Simulation summary

crystal & symmetry & method & enthalpy of formation [eV per atom] \\
\hline
B6 Rh8 Sr3 & Fmmm, orthorhombic & r2SCAN & -0.6 \\